DFT results

Crystal, Space group, System, Functional, Surface energy γ [J m-2]
In2PtCa8, C2/m, "(001) surface, thickness t = 13.5 Å", SevenNet-0 (machine-learned potential), 0.41